When tetragonal O8 Ti1 Zr3 in I-42m is calculated with PBEsol (remark: doubtful: it includes the strain energy of another functional's geometry), the mixing energy relative to ZrO2 and TiO2 in the P42/nmc structure is -25.76 meV atom⁻¹.